{"compound": "amorphous In-Ga mixed oxide with a molar In-to-Ga ratio of 3:1", "system": "O atom (bonded to 3 In; to 4 In without the defect; 3.99 Å from the defect) at interstitial H (charge -1; as a hydroxyl; nearest metals In at 2.5 Å, In at 2.5 Å, In at 2.6 Å, In at 2.8 Å and In at 3.2 Å)", "method": "r²SCAN", "remark": "such values missed their lab check; a learned potential made the glass; metals trap two of the electrons, and in HSE06 such forms are almost never as stable as charge +1; includes a lasting rearrangement of the glass", "¹⁷O quadrupole coupling C_Q (eQV_zz/h) [MHz]": -2.07, "quadrupolar asymmetry": 0.64}
{"compound": "amorphous In-Zn mixed oxide with a molar In-to-Zn ratio of 2:1", "system": "O atom (bonded to 2 In and 2 Zn; 3.22 Å from the defect) at an O vacancy (charge +2; the missing O was bonded to 2 In and 1 Zn; nearest metals In at 2.1 Å, Zn at 2.4 Å, In at 3.0 Å, Zn at 3.0 Å and In at 3.2 Å)", "method": "LAK on r²SCAN geometries", "remark": "such values missed their lab check; a learned potential made the glass; includes a lasting rearrangement of the glass; the sign means little, as η is near 1", "¹⁷O quadrupole coupling C_Q (eQV_zz/h) [MHz]": -1.54}
{"compound": "amorphous phase of In-Ga-Zn-O with 1:3:6 cation stoichiometry", "system": "O atom (bonded to 2 In and 2 Zn; 2.78 Å from the defect) at an O vacancy holding two H (charge +2; as one H on metal and a hydroxyl; the missing O was bonded to 3 In and 1 Zn; nearest metals In at 2.2 Å, In at 2.4 Å, Zn at 2.5 Å, In at 3.1 Å and In at 3.2 Å)", "method": "LAK on r²SCAN geometries", "remark": "such values missed their lab check; a learned potential made the glass", "¹⁷O quadrupole coupling C_Q (eQV_zz/h) [MHz]": 2.96}
{"compound": "amorphous In-Ga mixed oxide with a molar In-to-Ga ratio of 1:2", "system": "O atom (bonded to 2 In and 2 Ga; to 2 In and 1 Ga without the defect; 2.48 Å from the defect) at an O vacancy holding one H (charge -1; as H on metal; the missing O was bonded to 3 Ga; nearest metals Ga at 1.9 Å, Ga at 2.1 Å, Ga at 2.4 Å, Ga at 2.7 Å and Ga at 3.4 Å)", "method": "r²SCAN", "remark": "such values missed their lab check; a learned potential made the glass; it may ionize in a larger cell; metals trap two of the electrons, and in HSE06 such forms are almost never as stable as charge +1", "¹⁷O quadrupole coupling C_Q (eQV_zz/h) [MHz]": -3.97, "quadrupolar asymmetry": 0.84}
{"compound": "amorphous phase of In-Ga-Zn-O with 4:1:1 cation stoichiometry", "system": "O atom (bonded to 2 In and 1 Ga; 3.92 Å from the defect) at an O vacancy (charge 0; the missing O was bonded to 4 In; nearest metals In at 1.8 Å, In at 2.0 Å, In at 2.4 Å, In at 2.7 Å and In at 3.6 Å)", "method": "LAK on r²SCAN geometries", "remark": "such values missed their lab check; a learned potential made the glass; it may ionize in a larger cell", "¹⁷O quadrupole coupling C_Q (eQV_zz/h) [MHz]": 3.49}
{"compound": "amorphous Ga-Zn mixed oxide with a molar Ga-to-Zn ratio of 1:1", "system": "O atom (neighbours Ga at 1.86 Å (which has 4 O), Ga at 1.88 Å (4 O), Zn at 2.04 Å (4 O); 3.5 Å from the defect) at an O vacancy (charge 0; the missing O was bonded to 2 Ga and 1 Zn; nearest metals Ga at 1.2 Å, Ga at 1.7 Å, Zn at 2.7 Å, Ga at 3.1 Å and Zn at 3.3 Å)", "method": "LAK on r²SCAN geometries", "remark": "such values missed their lab check; a learned potential made the glass", "¹⁷O quadrupole coupling C_Q (eQV_zz/h) [MHz]": 3.91, "quadrupolar asymmetry": 0.26}
{"compound": "amorphous In-Ga-Zn oxide (In:Ga:Zn = 10:1:1)", "system": "O atom (bonded to 2 In and 1 Ga; to 2 In, 1 Ga and 1 Zn without the defect; 3.08 Å from the defect) at an O vacancy with one H 2.6 Å away (charge -1; as H on metal; the missing O was bonded to 3 In; the metals nearest to the vacant site are In at 1.9 Å, In at 2.2 Å, In at 2.3 Å, In at 2.9 Å and Zn at 3.2 Å)", "method": "HSE06 on r²SCAN geometries", "remark": "such values missed their lab check; a learned potential made the glass; it may ionize in a larger cell; metals trap two of the electrons, and in HSE06 such forms are almost never as stable as charge +1", "¹⁷O quadrupole coupling C_Q (eQV_zz/h) [MHz]": 4.36}
{"compound": "amorphous In-Ga mixed oxide with a molar In-to-Ga ratio of 2:1", "system": "O atom (bonded to 2 In and 1 Ga; 3.10 Å from the defect) at an O vacancy (charge 0; the missing O was bonded to 1 In and 2 Ga; nearest metals In at 1.5 Å, Ga at 1.9 Å, In at 3.2 Å, Ga at 3.2 Å and Ga at 3.4 Å)", "method": "LAK on r²SCAN geometries", "remark": "such values missed their lab check; a learned potential made the glass; includes a lasting rearrangement of the glass", "¹⁷O quadrupole coupling C_Q (eQV_zz/h) [MHz]": 3.89}
{"compound": "amorphous In-Ga-Zn oxide (In:Ga:Zn = 1:1:4)", "system": "O atom (bonded to 1 In and 3 Zn; 2.59 Å from the defect) at interstitial H (charge -1; as a hydroxyl; nearest metals Zn at 2.3 Å, Zn at 2.7 Å, Zn at 2.7 Å, Ga at 2.8 Å and In at 2.8 Å)", "method": "r²SCAN", "remark": "such values missed their lab check; a learned potential made the glass; metals trap two of the electrons, and in HSE06 such forms are almost never as stable as charge +1; includes a lasting rearrangement of the glass", "¹⁷O quadrupole coupling C_Q (eQV_zz/h) [MHz]": 3.94, "quadrupolar asymmetry": 0.07}
{"compound": "amorphous Ga-Zn mixed oxide with a molar Ga-to-Zn ratio of 1:2", "system": "O atom (bonded to 1 Ga and 2 Zn; 3.46 Å from the defect) at interstitial H (charge +1; as a hydroxyl; nearest metals Ga at 2.5 Å, Zn at 2.6 Å, Zn at 2.7 Å, Ga at 2.8 Å and Zn at 3.0 Å)", "method": "HSE06 on r²SCAN geometries", "remark": "such values missed their lab check; a learned potential made the glass; includes a lasting rearrangement of the glass; the sign means little, as η is near 1", "¹⁷O quadrupole coupling C_Q (eQV_zz/h) [MHz]": 5.33}
{"compound": "amorphous Ga-Zn mixed oxide with a molar Ga-to-Zn ratio of 1:5", "system": "O atom (bonded to 4 Zn; to 3 Zn without the defect; 2.68 Å from the defect) at interstitial H (charge -1; as H on metal; nearest metals Zn at 1.7 Å, Zn at 1.7 Å, Zn at 2.2 Å, Zn at 2.8 Å and Zn at 3.4 Å)", "method": "LAK on r²SCAN geometries", "remark": "such values missed their lab check; a learned potential made the glass; usually not the lowest form at this charge", "¹⁷O quadrupole coupling C_Q (eQV_zz/h) [MHz]": 2.36}
{"compound": "amorphous Ga-Zn mixed oxide with a molar Ga-to-Zn ratio of 2:1", "system": "O atom (bonded to 3 Ga and 1 Zn; 2.91 Å from the defect) at an O vacancy holding one H (charge +1; as H on metal; the missing O was bonded to 2 Ga and 1 Zn; nearest metals Ga at 1.7 Å, Zn at 2.0 Å, Ga at 2.5 Å, Zn at 2.9 Å and Ga at 3.1 Å)", "method": "LAK on r²SCAN geometries", "remark": "such values missed their lab check; a learned potential made the glass; includes a lasting rearrangement of the glass", "¹⁷O quadrupole coupling C_Q (eQV_zz/h) [MHz]": -3.26}
{"compound": "amorphous phase of In-Ga-Zn-O with 2:1:3 cation stoichiometry", "system": "O atom (bonded to 2 In and 1 Ga; 2.42 Å from the defect) at an O vacancy with two H 3.6 and 3.9 Å away (charge +2; as one H on metal and a hydroxyl; the missing O was bonded to 1 In and 3 Zn; the metals nearest to the vacant site are Zn at 1.7 Å, Zn at 2.2 Å, Zn at 2.2 Å, In at 2.5 Å and Zn at 3.0 Å)", "method": "r²SCAN", "remark": "such values missed their lab check; a learned potential made the glass", "¹⁷O quadrupole coupling C_Q (eQV_zz/h) [MHz]": 4.92, "quadrupolar asymmetry": 0.54}
{"compound": "amorphous phase of In-Ga-Zn-O with 3:1:2 cation stoichiometry", "system": "O atom (neighbours Zn at 1.98 Å (which has 4 O), Zn at 2.04 Å (4 O), In at 2.18 Å (5 O), In at 2.26 Å (5 O); 2.41 Å from the defect) at an O vacancy (charge +2; the missing O was bonded to 2 In and 1 Zn; nearest metals Zn at 2.2 Å, In at 2.6 Å, In at 2.6 Å, Zn at 2.9 Å and In at 3.1 Å)", "method": "LAK on r²SCAN geometries", "remark": "such values missed their lab check; a learned potential made the glass; the sign means little, as η is near 1", "¹⁷O quadrupole coupling C_Q (eQV_zz/h) [MHz]": -1.03, "quadrupolar asymmetry": 0.90}
{"compound": "non-crystalline In2O3", "system": "O atom (bonded to 4 In; 2.97 Å from the defect) at interstitial H (charge -1; as a hydroxyl; nearest metals In at 2.3 Å, In at 2.7 Å, In at 2.7 Å, In at 2.8 Å and In at 3.1 Å)", "method": "r²SCAN", "remark": "such values missed their lab check; a learned potential made the glass; it may ionize in a larger cell; metals trap two of the electrons, and in HSE06 such forms are almost never as stable as charge +1; includes a lasting rearrangement of the glass", "¹⁷O quadrupole coupling C_Q (eQV_zz/h) [MHz]": -1.42, "quadrupolar asymmetry": 0.48}
{"compound": "amorphous In-Zn oxide (In:Zn = 5:1)", "system": "O atom (bonded to 3 In and 1 Zn; 2.94 Å from the defect) at interstitial H (charge +1; as a hydroxyl; nearest metals In at 2.6 Å, In at 2.8 Å, In at 2.9 Å, In at 2.9 Å and In at 3.1 Å)", "method": "r²SCAN", "remark": "such values missed their lab check; a learned potential made the glass", "¹⁷O quadrupole coupling C_Q (eQV_zz/h) [MHz]": 2.95, "quadrupolar asymmetry": 0.78}